Calculated properties

Ta2Co6B (Fm-3m), spins ferromagnetic | MS-B86bl | volume: 11.0 Å³/atom